Calculated properties

* Si(111):H with one H per top Si, etch step (*Si)SiF3 + HCl(g) → *SiH + SiClF3(g) (HCl breaking the last Si-Si back bond; once the site has reacted with 2 HF), 1.15 nm² cell: r2SCAN+rVV10 (remark: other bonds change too; the product probably lies well above its usual form) zero-point vibrational energy correction to the overall reaction energy, separated reactants to separated products 0.06 eV
* otherwise clean Si(001)-(2×1) surface, reaction H* + Cl* → HCl(g) (recombinative desorption) at neighbouring atoms of two dimers in one row (Si-H and Ge-Cl), 2.36 nm² cell: r2SCAN+rVV10 (remark: a state with two lone dangling bonds may have a lower, spin-polarized form) zero-point vibrational contribution to the energy of reaction to the separated products -0.08 eV